PBE predicts that TaOS (Pmn21) (at 1.5 GPa) has a V/N of 15.5 Å3/atom.

optB88-vdW predicts that GeMgNP (P3m1) (-1% [11-20] uniaxial strain) has an effective mass of electrons of 0.32 mₑ.

PET-OMat-S (machine-learned potential) predicts that Ba2InNbO6 (P4/mmm) (at p = 6 GPa) has a V/N of 14.4 Å3/atom.

PBE+U gives F14Li2MnZr2 (C2/m) a formation energy of -3.42 eV per atom.

In experiments on unstrained Co5La (CaCu5 type, P6/mmm), the saturation moment per atom is 1.18 μB (4.2 K). PBEsol predicts that CaCu5-type Co5La (P6/mmm) (biaxial ε_∥ = +1.2%, (11-20) plane) has a net magnetic moment μ of 1.13 μB/atom.

mBJ gives GeSi5N8 (Pm) a calculated VBM–CBM gap of 5.47 eV.

PBE gives Ag5LiF6 (P-3m1) (-2% biaxial strain in the (0001) plane) a strain along the (0001) plane normal of 1.696 %.

PBEsol gives Si2GeO6 (C2) (-1% biaxial strain in the (001) plane) a V/N of 12.9 Å3/atom.